Computed values

r2SCAN+rVV10 run on orthorhombic RbF (rubidium fluoride) (space group Amm2, no. 38) finished: theoretical density = 4.40 g/cc, E_coh per atom = 3.73 eV atom⁻¹ [experiment: RbF (Fm-3m): cohesive energy = 710 kJ/mol (atomization energy of the solid, per formula unit); RbF (rock salt, Fm-3m): density = 3.843 g/cm³ (polycrystal)]
r2SCAN meta-GGA run on hexagonal rubidium zinc antimonide (RbZnSb) (space group P6_3/mmc, no. 194) finished: theoretical density = 4.48 g/cc, signed distance to the hull of all other phases (positive above) = -113 meV atom⁻¹, E_coh per atom = 2.10 eV atom⁻¹
r2SCAN meta-GGA run on hexagonal intermetallic Na2CdPb (space group P6_3/mmc, no. 194) finished: theoretical density = 5.30 g/cc, E_coh per atom = 1.75 eV atom⁻¹, N(EF) = 0.06 per eV per atom
r2SCAN+U run on Al3CrO6 (space group P-1) finished: theoretical density = 4.31 g/cc, signed distance to the hull of all other phases (positive above) = 12 meV atom⁻¹
r2SCAN+D4 run on triclinic C5H2NBrCl4 (space group P1, no. 1) finished: theoretical density = 2.07 g/cc, signed distance to the hull of all other phases (positive above) = 223 meV atom⁻¹
r2SCAN meta-GGA run on Fe7Co4Si5 (space group I-42m) finished: theoretical density = 7.48 g/cc, signed distance to the hull of all other phases (positive above) = 30 meV atom⁻¹, E_coh per atom = 4.99 eV atom⁻¹, N(EF) = 0.33 per eV per atom
r2SCAN meta-GGA run on tetragonal NbGeSb (space group P4/nmm, no. 129) finished: theoretical density = 8.31 g/cc, signed distance to the hull of all other phases (positive above) = -47 meV atom⁻¹, E_coh per atom = 4.66 eV atom⁻¹, N(EF) = 0.23 per eV per atom
DFT (PBE) run on rhombohedral rubidium zinc arsenide (RbZn4As3) (space group R-3m, no. 166) finished: theoretical density = 5.08 g/cc, signed distance to the hull of all other phases (positive above) = 17 meV atom⁻¹, E_coh per atom = 2.04 eV atom⁻¹, N(EF) = 0.02 per eV per atom
r2SCAN meta-GGA run on Rb3InHfO5 (space group C2/m) finished: theoretical density = 6.41 g/cc, E_coh per atom = 4.72 eV atom⁻¹
r2SCAN meta-GGA run on monoclinic V2O5 (vanadium pentoxide) (space group Cc, no. 9) finished: theoretical density = 2.27 g/cc, signed distance to the hull of all other phases (positive above) = 45 meV atom⁻¹, E_coh per atom = 5.80 eV atom⁻¹ [experiment: V2O5 (Pmmn): density = 3.32 g/cm³ (293 K), cohesive energy = 5.6292 eV per atom (0 K)]
r2SCAN+rVV10 run on monoclinic Hf2O3Se (space group P2_1, no. 4) finished: theoretical density = 9.22 g/cc, E_coh per atom = 7.22 eV atom⁻¹
r2SCAN meta-GGA run on rhombohedral lutetium gallium oxide (LuGaO3) (space group R-3, no. 148) finished: theoretical density = 8.44 g/cc, signed distance to the hull of all other phases (positive above) = 121 meV atom⁻¹, E_coh per atom = 6.02 eV atom⁻¹ [experiment: LuGaO3 (phase not stated): density = 8.8 g/cm³]
r2SCAN meta-GGA run on orthorhombic ytterbium iron phosphide (Yb2FeP2) (space group Cmc2_1, no. 36) finished: theoretical density = 7.68 g/cc, E_coh per atom = 4.20 eV atom⁻¹, N(EF) = 0.584 per eV per atom
rev-vdW-DF2 run on tetragonal CuBr (copper(I) bromide) (space group I4/m, no. 87) finished: theoretical density = 4.31 g/cc, signed distance to the hull of all other phases (positive above) = 130 meV atom⁻¹ [experiment: CuBr (F-43m): density = 5.05 g/cm³]
r2SCAN meta-GGA run on hexagonal sodium tantalum sulfide (NaTaS2) (space group P-6m2, no. 187) finished: theoretical density = 6.28 g/cc, signed distance to the hull of all other phases (positive above) = 25 meV atom⁻¹, E_coh per atom = 5.08 eV atom⁻¹
r2SCAN+rVV10 run on orthorhombic niobium vanadium oxide (NbVO4) (space group Pna2_1, no. 33) finished: theoretical density = 5.31 g/cc, E_coh per atom = 6.70 eV atom⁻¹